Compound  Space group  System  Functional  Remark  Result
Co1 Pd5 Pt2  I4/mmm, #139  ↑↓↑↓ spin stacking of (101) planes  DFT-r2SCAN  doubtful: the cells may be in different spin or electronic states, so their differences needn't come from the stated change  density 13.85 g/cm^3; mean nearest-neighbour (NN) spacing 2.713 Å
Ni6N  P-31m  -  PBEsol+DMFT  -  largest long-lived d-shell local moment in the paramagnetic state 0.167 μB; instantaneous d-shell moment (maximum over sites) 1.058 μB; quasiparticle mass enhancement 1.781